{"compound": "La2Ag2SiSn", "space_group": "P3m1", "system": "neutral vacant Si site (VSi), 24 atoms per supercell", "method": "PBEsol", "remark": "doubtful: the cells may differ in a second way, such as a distortion that only some of them made, so their differences needn't come from the stated change", "density of states within about 0.4 eV of the Fermi energy [states/eV per atom]": 0.552}